{"formula": "bare Ru(0001)", "case": "tricarbonyl(trimethylenemethane)ruthenium adsorbed on a full inhibitor layer of bis(dimethylamino)dimethylsilane (bound by SiMe2(NMe2)2 → SiC6H17N2* + ½ H2; 1.9 per nm²), less one molecule per cell,, 1.57 nm² cell", "xc": "r²SCAN+rVV10", "remark": "not checked against measurements", "adsorption energy for molecular (undissociated) adsorption, negative if favourable [eV]": -3.38}
{"formula": "Si(OEt)4 adsorbed on amorphous HfO2 with 6.7 OH per nm²", "case": "coverage 0.84 per nm², intact", "xc": "r²SCAN+rVV10", "remark": "one small patch, and a learned potential made the glass; a bond of the surface opens", "deformation energy of the substrate [eV]": 0.74, "adsorbate strain energy (distortion/interaction analysis) [eV]": 1.83, "interaction energy between the deformed adsorbate and the deformed surface [eV]": -4.43, "non-local van der Waals contribution to the adsorption energy [eV]": -0.94}
{"formula": "quartz (silicon dioxide)", "sg": "P3₂21, #154", "case": "(B_{Si}–V_{O}) defect complex, charge 0, spin 1/2, about C1 symmetry, nucleus: B with 3 O at 1.36 to 1.37 Å, part of the defect, 3.6 Å from the atom with the most spin", "xc": "r²SCAN on HSE06 geometries", "e²qQ/h for ¹¹B [MHz]": 3.31, "local spin population from Voronoi analysis [electrons]": 0.022}
{"formula": "TiSi₂ (titanium disilicide)", "sg": "Cmcm, #63", "case": "Fᵢ center, under 1 bar each of HF and H2, if no compound forms", "xc": "PBEsol on rescaled r²SCAN geometries", "remark": "not checked against measurements", "log₁₀ ceq (dissolved F atoms per host atom, T = 100 °C)": -50.0, "log₁₀ ceq (dissolved F atoms per host atom, T = 400 °C)": -29.8, "log₁₀ ceq (dissolved F atoms per host atom, T = 800 °C)": -20.3}
{"formula": "interstitial chlorine in amorphous indium gallium zinc oxide (In:Ga:Zn = 5:1:3)", "case": "at a site where it rests at charge -1 as a chloride ion, with Cl bonded to In at 2.38 Å, Zn at 2.50 Å, Ga at 2.67 Å, Fermi level at the conduction band minimum, against ½Cl2", "xc": "r²SCAN", "remark": "a learned potential made the glass; not checked against measurements; one site in one model", "formation energy in charge state -1 [eV]": -0.64}
{"formula": "reduced-density amorphous InGaZnO₄ (ρ = 5.53 g cm⁻³)", "case": "In atom (bonded to 4 O; to 5 O without the defect; 2.57 Å from the defect) at an O vacancy (charge +2; the missing O was bonded to 3 In and 1 Ga; nearest metals In at 1.7 Å, Ga at 2.5 Å, In at 2.5 Å, In at 2.6 Å and Zn at 3.0 Å)", "xc": "r²SCAN", "remark": "not checked against measurements; a learned potential made the glass; includes a lasting rearrangement of the glass; without the cell's charged background, about 0.2 eV higher per unit of positive charge; with the core hole its sign may differ", "initial-state In 1s core-level shift (CLS) from the mean In binding energy in the defect-free film [eV]": 0.25, "In 1s BE shift (initial state only, same atom, defective minus pristine) [eV]": 0.13}
{"formula": "zinc blende GaN with Mg on 33.3% of the cation sites and Ta on 16.7% of the cation sites", "case": "stress-free, one quasi-random Ga24Mg16Ta8N48 cell", "xc": "r²SCAN+rVV10", "remark": "not checked against measurements", "lattice constant a [Å]": 4.618}
{"formula": "In-Ga-Zn oxide (amorphous, 5:1:6 metal atomic ratio)", "case": "Zn atom (neighbours O at 1.98, 2.07, 2.08 and 2.15 Å; H at 1.75 Å; nearest metal In at 2.97 Å; 1.75 Å from the defect) at an O vacancy holding two H (charge 0; as two H on metals; the missing O was bonded to 2 In and 1 Ga; nearest metals Ga at 1.8 Å, In at 2.1 Å, Zn at 3.0 Å, In at 3.2 Å and Zn at 3.4 Å)", "xc": "r²SCAN ΔSCF", "remark": "not checked against measurements; a learned potential made the glass; includes a lasting rearrangement of the glass", "XPS chemical shift ΔEb of the Zn 2p level relative to its mean in the defect-free film [eV]": -0.04}
{"formula": "dimer-reconstructed Si(100)-(2×1) surface with each dimer atom capped by one F", "case": "etch step F2(g) → F (on a further Si and a further Si) + F (on the site's own Si), with the surface's Si-Si parted (the first reaction of F2 near the Si-Si back bond of (*Si)2SiF2; once the site has reacted with 1 F2), 1.18 nm² cell", "xc": "rev-vdW-DF2//r²SCAN+rVV10", "remark": "r2SCAN+rVV10 missed its lab check on barriers; another bond may react more easily; the saddle may be that of another motion", "reaction barrier with respect to the adsorbed reactant [eV]": 0.05, "saddle-point energy relative to the separated reactants [eV]": -0.05, "Ea,rev [eV]": 5.66, "overall barrier (largest rise from any state to a later one) [eV]": 0.05}
{"formula": "H₂O adsorbed on the Pt (111) facet", "xc": "rev-vdW-DF2", "d_min(O–Pt), adsorbate O to surface Pt [Å]": 2.37, "O-H bond length of the adsorbed species [Å]": 0.98}
{"formula": "BF₃* → BF₂* + F* on Mo(110)", "xc": "RPBE//rev-vdW-DF2", "transition-state energy relative to the adsorbed reactant [eV]": 0.40, "energy of the activated complex relative to the reactant in the gas phase [eV]": 0.45}
{"formula": "reaction Al(CH3CH(CH2)CH3)3* → Al(CH3CH(CH2)CH3)2* + CH3CH(CH2)CH3* on Al-terminated θ-CuAl2(001) precovered with 1.6 CH3CH(CH2)CH3 per nm²", "case": "1.83 nm² cell", "xc": "harmonic transition-state theory on rev-vdW-DF2", "remark": "this method missed its lab check on clean surfaces' barriers; counts from the reactant's rearranged layer; the top may be too high, as its layer is in a higher form than the reactant's; no saddle, as the path falls straight to the products; may be too fast, as any rise to the separated fragments isn't counted", "log10 of the unblocked reaction probability per gas-surface encounter at 300 °C (no blocking by the layer)": 0.0}
{"formula": "Al2O3", "case": "recoiling O atom, corundum structure, bonded to 4 Al, 190-atom cell at 0 K, kicked along [0.96 -1 0.04 0.74], 29° from pointing at a bonded neighbour, on a line that passes 0.8 Å from the O atom 2.6 Å ahead, one trajectory after a recoil of 46.9 eV", "xc": "RPBE on r²SCAN geometries", "remark": "not checked against measurements", "max. PE over trajectory frames (perfect lattice taken as zero) [eV]": 33.32}
{"formula": "amorphous Si3N4 with 4.3 NH2 and 4.3 NH per nm²", "case": "reaction [C2H2N3]* + MoCl5 → Cl* + [C2H2N3]MoCl4 at a full inhibitor layer of 1,2,4-triazole (bound by triazole + NH2* → C2H2N3* + NH3; 3.4 per nm²), 1.16 nm² cell", "xc": "HSE06-D3(BJ)//r²SCAN+rVV10", "remark": "not checked against measurements; from a constrained structure, not a true saddle; its edge-sharing tetrahedra may be unusually reactive; one patch of a glass that a learned potential made; the slab has a lower form", "ΔE‡ relative to the separated reactants [eV]": 0.97, "energy barrier with respect to the adsorbed state [eV]": 2.52}
{"formula": "clean (100) surface of TiN", "case": "reaction [C6H5N]H* + MoF6 → [C6H5N]MoF5* + HF at a full inhibitor layer of aniline (bound by aniline → C6H6N* + ½ H2; 4.5 per nm²), less one molecule per cell,, 1.78 nm² cell, gas at 10 Pa", "xc": "transition-state theory on r²SCAN+rVV10", "remark": "not checked against measurements; from a constrained structure, not a true saddle; the adsorbed precursor is ionized, so this holds only at about one per cell; the top may be a constrained point on the way into the layer; with estimated vibrations", "log10(net TOF / s⁻¹) at 250 °C, without competing reactions": 4.2, "log10(net TOF / s⁻¹) at 400 °C, without competing reactions": 4.1, "log10(net TOF / s⁻¹) at 550 °C, without competing reactions": 4.1}
{"formula": "wurtzite GaN with 8.33% Ca and 8.33% Si on the cation sublattice", "case": "stress-free, one quasi-random Ga40Ca4Si4N48 cell, single domain", "xc": "HSE06", "remark": "the same calculation in r2SCAN+rVV10 missed its lab check", "piezoelectric modulus d33 [pm/V]": 3.2, "piezoelectric modulus d31 [pm/V]": -1.6, "piezoelectric modulus d15 [pm/V]": -3.6, "effective thin-film piezoelectric constant d33,f, clamped in plane, along c [pm/V]": 2.23}
{"formula": "V_O + H near the interface of a-SiO₂ on a-InGaZnO₄ (model 2)", "case": "6.4 Å into the amorphous InGaZnO4 from interface 2", "xc": "r²SCAN", "remark": "one site in one model; one charge is only metastable; the glass itself may hold the carrier; the passivant doesn't stay bonded at the defect; includes a wider rearrangement of the stack; the same calculation in HSE06 missed its lab check", "E(+3/+1) − EV, with EV of amorphous InGaZnO₄ [eV]": 2.02}
{"formula": "Ag", "sg": "Fm-3m", "case": "Zr on Ag's site next to a vacancy of Ag, in the lowest form on its migration path", "xc": "RPBE", "remark": "a rival form or path lies close; the same calculation in PBEsol missed its lab check", "P_min, lowest principal value of the elastic dipole tensor Pij (P > 0 for expansion) [eV]": -0.2, "P2, elastic dipole tensor eigenvalue with P1 ≤ P2 ≤ P3 (positive for expansion) [eV]": -0.1, "maximum eigenvalue of the elastic dipole tensor Pij (positive = expansive) [eV]": -0.1}
{"formula": "Bi2 Ni1", "sg": "C2/m, #12", "case": "r2SCAN structure, axes b < c < a", "xc": "LAK + Boltzmann transport with a constant relaxation time", "remark": "the same calculation in r2SCAN missed its lab check on Hall coefficients for a constant mean free path; the mean Hall coefficient's sign depends on the scattering that is assumed", "direction-averaged ordinary low-field Hall coefficient RH at 295 K (negative for electrons) [×10⁻¹⁰ m³/C]": 0.351}
{"formula": "aqueous [MoO2(C3H2O4)(OH)(H2O)]⁻", "case": "octahedral, singlet, ligand bound by 2 carboxyl O; ligand, in any protonation state: malonate", "xc": "B3LYP-D4/C-PCM with 12 explicit outer waters", "dav(Mo–O_carboxyl) [Å]": 2.119, "mean Mo=O distance [Å]": 1.706, "⟨r(Mo–OOH)⟩ [Å]": 1.911, "d_avg(Mo–OH₂) [Å]": 2.346, "no. of H-bonds donated to outer H₂O": 3, "nHB accepted from outer-shell waters": 7}